Calculated properties

When gaseous NbCl5(C2H4) (name: pentachloro(ethylene)niobium) is calculated with binary-encounter-Bethe (BEB) theory on G0W0 levels//ωB97X-D3(BJ) (remark: not checked against measurements), the total cross section for ionization by electron impact at 12 eV is 0.540 Å², the total cross section for ionization by electron impact at 15 eV is 3.94 Å², the total cross section for ionization by electron impact at 20 eV is 10.7 Å², the total cross section for ionization by electron impact at 30 eV is 19.5 Å², the total cross section for ionization by electron impact at 50 eV is 26.3 Å² and the total cross section for ionization by electron impact at 70 eV is 27.3 Å².
When gaseous ZrOF2 (name: difluorooxozirconium) is calculated with binary-encounter-Bethe (BEB) theory on G0W0 levels//ωB97X-D3(BJ) (remark: not checked against measurements), the total cross section for ionization by electron impact at 12 eV is 0.0455 Å², the total cross section for ionization by electron impact at 15 eV is 0.622 Å², the total cross section for ionization by electron impact at 20 eV is 2.26 Å², the total cross section for ionization by electron impact at 30 eV is 4.64 Å², the total cross section for ionization by electron impact at 50 eV is 7.04 Å² and the total cross section for ionization by electron impact at 70 eV is 8.01 Å².
We ran binary-encounter-Bethe (BEB) theory on G0W0 levels//ωB97X-D3(BJ) on gaseous Zr(vinyl)Cl3 (name: trichloro(vinyl)zirconium) (remark: not checked against measurements) and found that its total cross section for ionization by electron impact at 12 eV is 0.252 Å², its total cross section for ionization by electron impact at 15 eV is 2.95 Å², its total cross section for ionization by electron impact at 20 eV is 7.72 Å², its total cross section for ionization by electron impact at 30 eV is 14.0 Å², its total cross section for ionization by electron impact at 50 eV is 18.7 Å² and its total cross section for ionization by electron impact at 70 eV is 19.5 Å².
When gaseous La(OAc)3 (name: tris(acetato)lanthanum) is calculated with binary-encounter-Bethe (BEB) theory on Hartree-Fock orbitals with an ωB97M-V threshold (remark: not checked against measurements), the total cross section for ionization by electron impact at 12 eV is 0.578 Å², the total cross section for ionization by electron impact at 15 eV is 2.19 Å², the total cross section for ionization by electron impact at 20 eV is 6.54 Å², the total cross section for ionization by electron impact at 30 eV is 14.4 Å², the total cross section for ionization by electron impact at 50 eV is 22.2 Å² and the total cross section for ionization by electron impact at 70 eV is 24.8 Å².